Computed values

Crystal	Case	Theory	Shortest bond length between an S atom of the adsorbate and an Ag atom of the surface [Å]	Largest change in S–C bond distance upon adsorption [Å]
ethanethiol inhibitor adsorbed on uncovered Ag(111)	undissociated, 0.87 molecules/nm²	r2SCAN+rVV10	2.66	0.011